Calculated properties

[r²SCAN] orthorhombic Ti6NbAl5 [Cmmm, orthorhombic], +2.4% isotropic strain within the (010) plane: mean atomic volume = 16.8 Å3/atom